WO3 in P21/c, substitutional Al on the W site (Al_W); HSE06 hybrid DFT (remark: this charge state isn't settled); nearest-neighbour Al–O distance, charge state 0: 1.75 Å; magnitude of the Al displacement from its lattice site for defect charge 0: 0.52 Å; nearest-neighbour Al–O distance, charge state -3: 1.84 Å; magnitude of the Al displacement from its lattice site for defect charge -3: 0.07 Å
gas-phase DEA pathway from V(OH)3 to the fragment anion OH⁻ and its neutral counterpart V(OH)2; B2GP-PLYP-D3(BJ)//ωB97X-D3(BJ) (remark: not checked against measurements); minimum energy thermochemically required for the reaction at 0 K: 2.11 eV
rock salt MgO, vacancy–Ti complex (V_Mg–Ti_Mg), in the lowest form on its migration path; HSE06 hybrid DFT (remark: not checked against measurements); P_min (q = 0), lowest principal value of the elastic dipole tensor Pij (P > 0 for expansion): -0.5 eV; middle principal value of the elastic dipole tensor Pij at q = 0 (positive = expands the crystal): 1.1 eV; maximum eigenvalue of the elastic dipole tensor Pij for q = 0 (positive = expansive): 2.2 eV
polar Pca2₁ Hf0.5Zr0.5O2 containing Y on 6.25% of cation sites together with compensating O-site vacancies on 1.56% of O sites, (001) film at 0% biaxial strain, one quasi-random Hf15Zr15Y2O63 cell, uniform polarization reversal with the polar and spacer layers swapping roles; HSE06 on r²SCAN+rVV10 geometries (remark: not checked against measurements); energy barrier for polarization reversal: 46.6 meV per formula unit
(-111)-oriented monoclinic HfO2 after surface hydroxylation (2.3 × 10¹⁴ terminal and 2.3 × 10¹⁴ bridging OH groups/cm²), surface Hf atom (bonded to 6 O, and to O of the adsorbate; 1.6 Å below the adsorbate-free surface's top heavy atom; one of 2 alike) beside intact adsorbed SiPh(OMe)3, coverage 0.76 per nm²; HSE06 ΔSCF on r²SCAN+rVV10 geometries (remark: its lab check passed, but had no case like this; less sure for a transition metal in a compound); Hf 4f7/2 binding energy shift relative to the substrate peak: 0.17 eV
freestanding (100)-oriented Hf0.5Zr0.5O2 thin film 6 cation layers thick, cut from the ferroelectric orthorhombic Pca2_1 phase, polar axis c, Hf and Zr in alternate planes, 2×1 cell, bare; r²SCAN+rVV10 (remark: not checked against measurements; the k-mesh can miss a band edge); ionization energy at the positive polar face: 7.50 eV; ionisation potential at the negatively polarised face: 8.22 eV; electron affinity E_vac − EC on the side with positive bound polarization charge: 3.50 eV; depth of the conduction band minimum below the vacuum level of the negative polar face: 4.22 eV; computed band gap Eg (counting any surface states): 4.00 eV
a shorted capacitor of wurtzite Al0.67Sc0.33N (0001) between Pt(001) electrodes, 8 cation planes thick, ordered alloy with zigzag chains of the rarer cation, fcc Pt strained to fit the film, abrupt single-domain model; PBEsol with a finer k-mesh on r²SCAN+rVV10 geometries (remark: the same calculation in HSE06 missed its lab check; the electrode is strained by up to 5.8%); EC − EF at the interface that the polarisation points away from: 1.48 eV; electron Schottky barrier height with polarization pointing toward the interface: 1.69 eV; φBp at the interface where P points from the electrode into the film: 1.22 eV; hole barrier height for polarization directed toward the interface: 1.02 eV
gaseous HfCp2F⁻, anion of: bis(cyclopentadienyl)fluorohafnium; ωB97M-V//ωB97X-D3(BJ); GS spin multiplicity: 1
gas-phase ion-pair formation e⁻ + CoCp(CO)(PH3) → CoCp(CO)⁻ + PH3⁺ + e⁻; ωB97M-V//ωB97X-D3(BJ) (remark: not checked against measurements; the double hybrid and the other functionals disagree; spin-contaminated); minimum energy thermochemically required for the reaction at 0 K: 9.73 eV
beta-Si3N4 in P63/m, silicon–nitrogen divacancy (V_Si–V_N), charge 0, spin 1/2, on the N site with 3 Si at a mean 1.73 Å, about Cs symmetry, nucleus: Si with 4 N at 1.63 to 1.77 Å, 4.28 Å from the atom with the most spin, mean of 2 alike; PBEsol on HSE06 geometries (remark: the isotropic part lacks core polarization); isotropic ²⁹Si hyperfine parameter A_iso: 3.60 MHz; anisotropic HF interaction constant b for ²⁹Si (defined by A∥ = a + 2b): -0.72 MHz
[NbOF3(OH)(H2O)]⁻ in aqueous solution, distorted octahedral, singlet; B3LYP-D4/C-PCM with no outer waters; O–H bond length for the most positively charged H: 0.971 Å; zero-point energy: 118.8 kJ/mol; CN of Nb: 6
Mo in Im-3m, substitutional Hf on the Mo site at the 1/2⟨111⟩ 71° mixed dislocation, Burgers vector 1/2⟨111⟩, line along ⟨111⟩, glide plane (110), one defect per 8.1 Å of line; DFT (PBEsol); nearest-neighbor distance of Hf at the dislocation core: 2.76 Å; Löwdin atomic charge of Hf at the dislocation core: -0.07 e; distance of the lowest-energy site from the dislocation core centre: 2.3 Å; excess Voronoi volume of the lowest-energy site, evaluated in the undecorated dislocation core: 12.4 %
the gas-phase reaction GaMe2(GeH3) → GaMe2 + GeH3; PBE0-D3(BJ); length of the Ga-Ge bond to the dissociating ligand before dissociation: 2.436 Å; total Wiberg-Mayer bond order to the dissociating ligand: 0.93; relaxed force constant of the dissociating bond: 129 N/m; q_Bader(leaving ligand) in the reactant: -0.24 e; electronic dissociation energy to frozen fragments: 289 kJ/mol
GaN (wurtzite), Lu content 33.3% of cation sites, (0001) film at +1% biaxial strain, one quasi-random Ga32Lu16N48 cell, single domain; r²SCAN+rVV10 (remark: this method missed its lab check); effective piezoelectric coefficient d33,f of a clamped film along the film normal: 9.77 pm/V
reaction W((CH3)3CN)2(N(CH3)2)2(g) + 5 SiH2I2(g) → WSi2(s) + 2 CH3C(CH2)CH3(g) + 2 CH3NCH2(g) + 3 SiI2(g) + 2 H2(g) + 2 NH3(g) + 4 HI(g); RPBE//rev-vdW-DF2 (remark: this method missed its lab check, putting depositions too far uphill); ΔEel for the reaction: 6.50 eV; Gibbs free energy of reaction at 200 °C and 1 bar partial pressure of each gas: -0.18 eV; Gibbs free energy of reaction at 300 °C and 1 bar partial pressure of each gas: -1.45 eV; Gibbs free energy of reaction at 400 °C and 1 bar partial pressure of each gas: -2.73 eV
amorphous In-Ga-Zn oxide (In:Ga:Zn = 5:1:3), In atom (bonded to 5 O; 3.14 Å from the defect) at an O vacancy holding two H (charge +2; as one H on metal and a hydroxyl; the missing O was bonded to 3 In and 1 Zn; nearest metals In at 2.1 Å, In at 2.1 Å, In at 2.6 Å, Zn at 2.7 Å and In at 3.6 Å); LAK on r²SCAN geometries (remark: such values missed their lab check, which had only other elements; a learned potential made the glass; includes a lasting rearrangement of the glass); ¹¹⁵In nuclear quadrupole coupling constant (C_Q): -202 MHz
single Ru adatom on the Co(0001) surface whose outermost layer is one-quarter Mo; transition-state theory on r²SCAN+rVV10 with RPBE's prefactor (remark: not checked against measurements; functionals disagree on its spin; the added element's arrangement is assumed); adatom hop rate per path along the easy diffusion direction at 25 °C: 1.1e+08 s⁻¹; adatom hop rate per path along the easy diffusion direction at 100 °C: 8.1e+08 s⁻¹; adatom hop rate per path along the easy diffusion direction at 250 °C: 8.3e+09 s⁻¹; adatom hop rate per path along the easy diffusion direction at 400 °C: 3e+10 s⁻¹
substitutional fluorine impurity (F_O) in amorphous In2O3, at an O site originally bonded to In at 2.09 Å, In at 2.14 Å, In at 2.17 Å, Fermi level at the conduction band minimum, against ½F2 and ½O2; HISS (remark: a learned potential made the glass; not checked against measurements; one site in one model); energy required to form the defect in charge state +1: -1.67 eV
oxygen vacancy near the a-Al2O3/a-InGa3Zn2O8 interface, 3.9 Å into the amorphous InGa3Zn2O8 from interface 2, at a site bonded to 2 Ga + 1 Zn, Fermi level at the VBM of amorphous InGa3Zn2O8, against O2 molecules; HSE06 hybrid DFT (remark: one site in one model; not checked against measurements); formation energy of the +1 charge state: 1.74 eV; formation energy of the 0 charge state: 3.71 eV
CuCl2 surface with (001) orientation, ligand transfer Cl* + H(Me2amd) → Me2amd* + HCl (Me2amd = N,N'-dimethylacetamidinate), which hands Me2amd to a top Cu atom (originally bonded to 4 Cl), 1.67 nm² cell; r²SCAN+rVV10 (remark: this method missed its lab check on barriers; a higher saddle may lie on the way; a lower magnetic state may exist; a lower path may exist; a surface atom is also pulled from its site; its electronic state is in doubt; the saddle may be that of another motion); Ea from the adsorbed state: 2.13 eV; ETS relative to the separated reactants: 1.46 eV; reverse reaction barrier with the products still adsorbed: 0.04 eV
beta1-NiZn in P4/mmm; r²SCAN + Boltzmann transport (remark: this method missed its lab check); phonon-limited electrical resistivity along a at 295 K: 4.91 uOhm cm; electrical resistivity due to phonon scattering at 295 K, current along c: 2.48 uOhm cm; average electrical resistivity over crystal directions at 295 K, phonon scattering only: 3.70 uOhm cm
Mo2N in I41/amd, vacancy-mediated Ti diffusion, on Mo's site, paired with a vacancy of Mo; optB86b-vdW on r²SCAN geometries (remark: the same calculation in r2SCAN missed its lab check; the host's order may not be its lowest; the perfect host can distort, which makes this less sure; may not be converged with the cell's size; a lower path may be missing); activation energy of diffusion at a fixed vacancy concentration: 2.84 eV
diamond cubic Si, B interstitial (B_i), net spin 0 μB at charge +1 and 1 μB at charge 0; r2SCAN meta-GGA (remark: one charge is never the lowest (negative U); such barriers missed their lab check, and real ones can be far lower); classical hole capture barrier at charge 0 from the configuration coordinate diagram: 0.00 eV
F-covered Ru(0001) (8.9 F atoms per nm² on the terrace), etch step *RuF3 + *F → RuF4(g) (the Ru is an adatom, and takes F from the terrace), 1.01 nm² cell; r²SCAN+rVV10 (remark: not checked against measurements; the open-shell product is less sure; the path was followed in a higher electronic state); overall barrier including desorption (largest rise from any state to a later one): 3.48 eV